With MACE-MPA-0 (machine-learned potential), we obtain for tetragonal MgAlIn<sub>2</sub> (space group No. 119) (ε<sub>biax</sub> = +3% in the (001) plane, all other strains zero) (remark: without LO-TO splitting) a highest zone-center phonon frequency of 163 cm⁻¹.